Computed values

tBuCOOH adsorbed on TiN(111), with a full layer of O in the places of the next N, non-dissociative adsorption, θ = 1.08 nm⁻²; rev-vdW-DF2 (remark: an idealized termination; at best metastable, as a reacted form is lower in r2SCAN+rVV10; a bond of the surface opens); shortest bond from adsorbate O to surface Ti: 1.99 Å